r2SCAN+rVV10 run on single-layer BiOBr supported on NiSi₂(110) finished: unrelaxed W_sep = 0.269 J/m^2, equilibrium interlayer distance d_eq = 3.438 Å, work function Φ of the contact = 4.910 eV, sheet-induced vacuum level shift = -0.262 eV
r2SCAN+rVV10 run on single-layer arsenene supported on Ti₂CCl₂ finished: unrelaxed W_sep = 0.212 J/m^2, equilibrium interlayer distance d_eq = 3.533 Å, work function Φ of the contact = 4.617 eV, sheet-induced vacuum level shift = 0.099 eV